| Crystal | Case | Functional | Remark | Result |
|---|---|---|---|---|
| Si27C18O45H54 supercell representing low-k OSG (SiCOH) with 2 terminal methyls per 3 Si | reaction Si-CH3 + H2S → Si-SH + CH4 of one molecule with one Si-CH3 bond, pre-reaction complex at one 1.84 Å Si–C bond chosen for a low-energy transition state, attacked Si bonded to 3 O and 1 C, leaving C bonded to 3 H and 1 Si at 109°, 112° and 112° to that bond | r2SCAN+rVV10 | the glass is a bond-switching model | net charge on the attacked Si by Bader partitioning 3.16 e; net Bader charge on the departing C -0.77 e; Bader charge on the S atom of the molecule 0.11 e; Bader charge on the transferred H atom -0.04 e |
| amorphous Si36N22C28H54 (SiCN:H, [H] = 39 at.%) | reaction Si-CH3 + HBr → Si-Br + CH4 of one molecule with one Si-CH3 bond, one bond picked for low TS energy, initial length 1.87 Å, attacked Si coordination: 1 N + 3 C, leaving C coordination: 3 H + 1 Si (111°, 111°, 112° to the bond), values at the TS | r2SCAN+rVV10 | the glass is a bond-switching model; the highest of 2 saddles; a higher saddle may lie on the way | net charge on the attacked Si by Bader partitioning 2.84 e; net Bader charge on the departing C -0.69 e; Bader charge on the Br atom of the molecule -0.59 e; Bader charge on the transferred H atom 0.30 e |